Calculated properties

r²SCAN+SOC run on Nb2W2Mo (110) surface (Fmm2), slab thickness = 9.1 Å (remark: doubtful: it includes the strain energy of another functional's geometry) finished: surface energy = 3.15 J/m²
r²SCAN+SOC run on B5P2AsSb2 (010) surface (Imm2), slab thickness = 3.4 Å (remark: doubtful: it includes the strain energy of another functional's geometry) finished: surface energy = 0.79 J/m²